compound  space group  method  result
α-TiAu  -  r2SCAN meta-GGA  root-mean-square displacement of Ti along one axis at 0 K 0.041 Å; root-mean-square displacement of Au along one axis at 0 K 0.032 Å
VAl10  Fd-3m, no. 227  r2SCAN meta-GGA  root-mean-square displacement of V along one axis at 0 K 0.037 Å; root-mean-square displacement of Al along one axis at 0 K 0.056 Å
AgZn2AlTe4  I-42m  r²SCAN+rVV10  root-mean-square displacement of Ag along one axis at 0 K 0.051 Å; root-mean-square displacement of Zn along one axis at 0 K 0.051 Å; root-mean-square displacement of Al along one axis at 0 K 0.054 Å; root-mean-square displacement of Te along one axis at 0 K 0.040 Å
InGeO3  P-31m, no. 162  r2SCAN meta-GGA  root-mean-square displacement of In along one axis at 0 K 0.034 Å; root-mean-square displacement of Ge along one axis at 0 K 0.035 Å; root-mean-square displacement of O along one axis at 0 K 0.055 Å
wolframite indium tantalate  -  r2SCAN meta-GGA  root-mean-square displacement of In along one axis at 0 K 0.032 Å; root-mean-square displacement of Ta along one axis at 0 K 0.027 Å; root-mean-square displacement of O along one axis at 0 K 0.054 Å
pyrite-type SiN2  -  r2SCAN meta-GGA  root-mean-square displacement of Si along one axis at 0 K 0.036 Å; root-mean-square displacement of N along one axis at 0 K 0.042 Å
Ba2SeF2  I4/mmm, no. 139  r²SCAN+rVV10  root-mean-square displacement of Ba along one axis at 0 K 0.039 Å; root-mean-square displacement of Se along one axis at 0 K 0.047 Å; root-mean-square displacement of F along one axis at 0 K 0.065 Å
Zn2Mo3O8  P63mc, no. 186  r²SCAN+U  root-mean-square displacement of Zn along one axis at 0 K 0.040 Å; root-mean-square displacement of Mo along one axis at 0 K 0.030 Å; root-mean-square displacement of O along one axis at 0 K 0.052 Å
1T-tin diselenide  P-3m1, no. 164  r²SCAN+rVV10  root-mean-square displacement of Sn along one axis at 0 K 0.040 Å; root-mean-square displacement of Se along one axis at 0 K 0.044 Å
pentatitanium trisilicide  I4/mcm, no. 140  r2SCAN meta-GGA  root-mean-square displacement of Ti along one axis at 0 K 0.041 Å; root-mean-square displacement of Si along one axis at 0 K 0.046 Å
Ta5W3  P4/mmm, no. 123  r2SCAN meta-GGA  root-mean-square displacement of Ta along one axis at 0 K 0.027 Å; root-mean-square displacement of W along one axis at 0 K 0.027 Å
YAl7N8  Cm, no. 8  r2SCAN meta-GGA  root-mean-square displacement of Y along one axis at 0 K 0.034 Å; root-mean-square displacement of Al along one axis at 0 K 0.043 Å; root-mean-square displacement of N along one axis at 0 K 0.049 Å